CsRb2MgBr5 (Immm, orthorhombic) (under biaxial strain of -1.5% in the (100) plane) was studied in PBEsol, where its volume per atom equals 35.2 Å³/atom.
CrGa2S4 (P-3m1) (-0.75% biaxial strain in the (0001) plane) was studied in rVV10, where its net spin moment equals 0.48 μB per atom.
Within PET-MAD-S 1.6 (machine-learned potential), MgZr4InC2 (P-6m2, hexagonal) is found to have an E_form of -0.71 eV/atom.
SrCuN (P42/mmc) was studied in HSE06, where its computed electronic band gap equals 0.68 eV.
Within r2SCAN, HfNbV2N4 (P3m1) is found to have an E_form of -1.30 eV/atom.
Sc2InAlN4 (C2/m, monoclinic) (under uniaxial strain of -1.6% in the [100] direction) was studied in PBEsol, where its volume per atom equals 10.7 Å³/atom.
Pb2SnSTe2 (Imm2) was studied in HSE06, where its volume per atom equals 31.3 Å³/atom.
Within PET-MAD-S 1.6 (machine-learned potential), CsRbAuAs (Ama2, orthorhombic) is found to have a compression modulus of 17 GPa.
Lu4S3O4 (Amm2, orthorhombic) was studied in HSE06, where its unit-cell edge length a equals 8.059 Å, its lattice parameter b equals 3.690 Å, its cell length c equals 11.87 Å, its density equals 8.097 g/cm³, its mean NN distance equals 2.234 Å and its average nearest-neighbor distance around Lu (CN = 4) equals 2.204 Å.
Within HSE06, SrLiZn (P4/nmm) (remark: doubtful: it relaxed to a cell whose proportions differ from the given one's by over 8%) is found to have an E_form of -0.09 eV/atom.
Ba6SrCa2Zn3 (Cmm2, orthorhombic) (under biaxial strain of +3% in the (001) plane) was studied in PBEsol, where its volume per atom equals 41.8 Å³/atom.
TaPt (P4/mmm, tetragonal) was studied in MACE-MPA-0 (machine-learned potential) (remark: without LO-TO splitting), where its highest phonon wavenumber at q = 0 (without LO–TO splitting) equals 158 1/cm.
Zr3Te (Pm-3m) was studied in MACE-MPA-0 (machine-learned potential) (remark: without LO-TO splitting), where its highest phonon wavenumber at q = 0 (without LO–TO splitting) equals 163 1/cm.
Li2O (Fm-3m) was studied in r2SCAN, where its wavenumber of the lowest-lying optical phonon at the Brillouin zone centre (negative if imaginary) equals 459.3 1/cm.
Within r2SCAN, KNa2PO3S (Cm, monoclinic) is found to have an E_form of -2.08 eV/atom.
Within r2SCAN, Ti2TaNbCu8 (C2/m, monoclinic) (under biaxial strain of -2% in the (010) plane) (remark: without LO-TO splitting) is found to have a highest phonon wavenumber at q = 0 (without LO–TO splitting) of 307 1/cm.